Calculated properties

r2SCAN with HSE06 band edges run on RbZn₂BO₃Cl₂ (R32), point defect V_O (remark: further charges may be stable) finished: transition level above valence band (+2/0) = 2.24 eV, transition level below conduction band (+2/0) = 3.36 eV
DD-RSH-CAM run on ordered In₀.₅Al₀.₅P (P4̄m2), point defect V_P finished: transition level above valence band (-1/-2) = 2.24 eV, transition level below conduction band (-1/-2) = 0.14 eV, transition level above valence band (-2/-3) = 2.35 eV, transition level below conduction band (-2/-3) = 0.03 eV
HSE06 hybrid DFT run on ZnCu₂SiTeS₃ (Cm), point defect Al_Zn (remark: further charges may be stable) finished: transition level above valence band (+1/-1) = 1.52 eV, transition level below conduction band (+1/-1) = 0.33 eV
HSE06 hybrid DFT run on InYF₆ (Fm3̄m), point defect Sn_In finished: transition level above valence band (+1/-1) = 6.19 eV, transition level below conduction band (+1/-1) = 2.11 eV
HSE06 hybrid DFT run on Al2CS (P-4m2), Al vacancy (remark: further charges may be stable) finished: transition level above valence band (+2/+1) = 0.34 eV, transition level below conduction band (+2/+1) = 0.84 eV, transition level above valence band (+1/0) = 1.15 eV, transition level below conduction band (+1/0) = 0.04 eV
r2SCAN+rVV10 with HSE06 band edges run on SnIn₂MgAs₄ (I4̄2m), point defect In_Mg finished: transition level above valence band (+1/0) = 0.91 eV, transition level below conduction band (+1/0) = 0.01 eV
HSE06 hybrid DFT run on Ag2P3 (C2/m), Se on P's site, site 8j at 0.17 0.38 0.68 finished: transition level above valence band (+1/0) = 0.84 eV, transition level below conduction band (+1/0) = 0.18 eV, transition level above valence band (0/-1) = 0.94 eV, transition level below conduction band (0/-1) = 0.08 eV
r2SCAN with HSE06 band edges run on SnSrTeO₆ (P312), point defect F_O finished: transition level above valence band (+1/0) = 3.48 eV, transition level below conduction band (+1/0) = 1.11 eV, transition level above valence band (0/-1) = 3.59 eV, transition level below conduction band (0/-1) = 1.00 eV
r2SCAN+rVV10 with HSE06 band edges run on wurtzite InP (P6₃mc), point defect S_P finished: transition level above valence band (+1/0) = 1.47 eV, transition level below conduction band (+1/0) = 0.01 eV [lab value: InP (F-43m): defect level below the conduction band 7 meV (for S, donor)]
r2SCAN with HSE06 band edges run on MgHgS2 (P3m1), interstitial Hg (remark: further charges may be stable) finished: transition level above valence band (+2/0) = 1.41 eV, transition level below conduction band (+2/0) = 0.31 eV
DD-RSH-CAM run on MgBeS2 (I-42d), Mg on Be's site finished: transition level above valence band (+2/0) = 0.18 eV, transition level below conduction band (+2/0) = 4.82 eV
r2SCAN meta-GGA run on zinc-blende GaAs (F-43m), N on As's site next to Te on As's site (remark: the host may rearrange around N_As–Te_As(-1); at or just beyond a band edge in HSE06) finished: transition level above valence band (+1/-1) = 1.09 eV
r2SCAN with HSE06 band edges run on Lu3AlO6 (Cmc21), interstitial Al finished: transition level above valence band (+1/0) = 5.08 eV, transition level below conduction band (+1/0) = 0.71 eV
r2SCAN+rVV10 with HSE06 band edges run on L-SbOF, point defect N_O (remark: further charges may be stable) finished: transition level above valence band (0/-1) = 1.12 eV, transition level below conduction band (0/-1) = 3.06 eV
DD-RSH-CAM run on Sr₃Ge₂B₆O₁₆ (P1̄), point defect N_O, Wyckoff site 2i, x = 0.29, y = 0.96, z = 0.69 finished: transition level above valence band (+1/0) = 2.66 eV, transition level below conduction band (+1/0) = 6.29 eV, transition level above valence band (0/-1) = 4.23 eV, transition level below conduction band (0/-1) = 4.72 eV
r2SCAN with HSE06 band edges run on lithium niobate-type TiMgO₃, point defect N_O finished: transition level above valence band (+3/+2) = 1.52 eV, transition level below conduction band (+3/+2) = 3.59 eV, transition level above valence band (0/-1) = 2.19 eV, transition level below conduction band (0/-1) = 2.93 eV
HSE06 hybrid DFT run on BeZnTe₂ (Pmn2₁), point defect Teᵢ (remark: further charges may be stable) finished: transition level above valence band (0/-2) = 2.11 eV, transition level below conduction band (0/-2) = 0.46 eV
HSE06 hybrid DFT run on kyanite-type Al2GeO5 (P-1), interstitial Al (remark: further charges may be stable) finished: transition level above valence band (+3/+2) = 2.74 eV, transition level below conduction band (+3/+2) = 3.30 eV, transition level above valence band (+2/+1) = 3.61 eV, transition level below conduction band (+2/+1) = 2.43 eV, transition level above valence band (+1/0) = 5.96 eV, transition level below conduction band (+1/0) = 0.08 eV
HSE06 hybrid DFT run on diamond cubic Si, B_Si-Feᵢ complex finished: transition level above valence band (+1/0) = 0.07 eV, transition level below conduction band (+1/0) = 1.08 eV
r2SCAN+rVV10 with HSE06 band edges run on Re6Se7I4 (R3c), I vacancy, site 6a at 0 0 0.14 (remark: further charges may be stable) finished: transition level above valence band (0/-1) = 1.07 eV, transition level below conduction band (0/-1) = 1.42 eV
DD-RSH-CAM run on YMo2SbO9 (C2/c), O vacancy, site 8f at 0.08 0.01 0.9 finished: transition level above valence band (+2/+1) = 2.87 eV, transition level below conduction band (+2/+1) = 2.59 eV, transition level above valence band (+1/0) = 4.40 eV, transition level below conduction band (+1/0) = 1.05 eV, transition level above valence band (0/-1) = 4.56 eV, transition level below conduction band (0/-1) = 0.90 eV
r2SCAN+rVV10 with HSE06 band edges run on SnCdCu₂Te₂S₂ (Fmm2), point defect V_Cu finished: transition level above valence band (0/-1) = 0.03 eV, transition level below conduction band (0/-1) = 0.53 eV
r2SCAN+rVV10 with HSE06 band edges run on RuC₄O₄ (Ibam), point defect V_C, Wyckoff 8j, x = 0.26, y = 0.94, z = 0 finished: transition level above valence band (0/-1) = 1.17 eV, transition level below conduction band (0/-1) = 1.94 eV, transition level above valence band (-1/-2) = 1.94 eV, transition level below conduction band (-1/-2) = 1.17 eV
r2SCAN with HSE06 band edges run on BaGeTeO₆ (P312), point defect Cr_Te finished: transition level above valence band (+2/+1) = 0.79 eV, transition level below conduction band (+2/+1) = 4.24 eV, transition level above valence band (+1/0) = 0.90 eV, transition level below conduction band (+1/0) = 4.13 eV, transition level above valence band (0/-1) = 2.46 eV, transition level below conduction band (0/-1) = 2.57 eV